Simulation summary

a learned potential, harmonic, on a structure that the potential relaxed and DFT didn't gives Lu4Pd3 (I4/mmm) a lowest optical phonon at Γ (negative if imaginary) by a learned potential of 47 cm⁻¹, a highest phonon at Γ without the LO shift by a learned potential of 136 cm⁻¹, a lowest phonon among the waves that double the cell (negative if imaginary) by a learned potential of 24 cm⁻¹, a most imaginary phonon (negative, or 0 if there is none) by a learned potential of 0 cm⁻¹, a top of the phonon spectrum by a learned potential of 139 cm⁻¹ and a mean phonon frequency by a learned potential of 89 cm⁻¹. a learned potential, harmonic, on a structure that the potential relaxed and DFT didn't gives B4O5S (P1) a lowest optical phonon at Γ (negative if imaginary) by a learned potential of 100 cm⁻¹, a highest phonon at Γ without the LO shift by a learned potential of 1497 cm⁻¹, a lowest phonon among the waves that double the cell (negative if imaginary) by a learned potential of 19 cm⁻¹, a most imaginary phonon (negative, or 0 if there is none) by a learned potential of 0 cm⁻¹, a top of the phonon spectrum by a learned potential of 1575 cm⁻¹ and a mean phonon frequency by a learned potential of 669 cm⁻¹.